Computed values

1. diffusion of the Al self-interstitial along the metastable form of the coincidence interface of Al-terminated θ-CuAl2(001) with Ta-terminated WC-type TaN(0001), 3:15 coincidence cell, rotation angle 15°, TaN strained by 0.1% and -3.7%: PBEsol (remark: the same calculation in r2SCAN missed its lab check; an idealized interface; the defect's lowest form includes an antisite, and might come apart; the clean interface may be only metastable) defect formation energy at the boundary minus that of the same defect in bulk CuAl2 -1.77 eV
2. diffusion of the Al vacancy along the metastable form of the Σ5 (310)[001] symmetric tilt grain boundary in θ-CuAl2: RPBE (remark: not checked against measurements; metastable, as the host can rebuild around the defect) defect formation energy at the boundary minus that of the same defect in bulk CuAl2 -0.93 eV